First-principles data

Crystal  Symmetry  Method  Result
cesium lead cerium telluride (Cs₃PbCe₃Te₈)  R3̄m, no. 166  r2SCAN+rVV10  avg. Bader charge (Cs) 0.78 e; avg. Bader charge (Pb) 0.76 e; avg. Bader charge (Ce) 1.72 e; avg. Bader charge (Te) -1.03 e
C₁₄H₂₀O₅  P2₁, no. 4  r2SCAN+rVV10  avg. Bader charge (C) 0.24 e; avg. Bader charge (H) 0.13 e; avg. Bader charge (O) -1.17 e